Calculated properties

| Compound | Space group | Case | Theory | Substitutional energy [eV] |
|---|---|---|---|---|
| CaLa₃Bi₄ | Pm3̄m | Y on the La site (YLa), substituted fraction x = 1/12 | SevenNet-l3i5 (machine-learned potential) | 0.4 |